First-principles data

When a defect pair of an interstitial H atom and Si-site Ge in 4H-silicon carbide (4H polytype, charge 0, spin 1/2, on the quasi-cubic site of Si, about Cs symmetry, nucleus: C with 4 Si at 1.88 to 1.90 Å, 2.3 Å from the atom with the most spin) is calculated with DD-PBE0 on HSE06 geometries (remark: this charge is never the stable one), the isotropic ¹³C hyperfine coupling a is 16.2 MHz, the axial ¹³C hyperfine coupling b (A∥ = a + 2b) is 4.66 MHz and the net spin on the atom (in its Voronoi cell) is 0.041 electrons.